First-principles data

compound, symmetry, theory, hole conductivity effective mass (directional harmonic mean) [m₀], median photon energy of the optical transitions [eV]
LaAlHfO5, C2/c, DFT-r2SCAN, 2.587, 9.598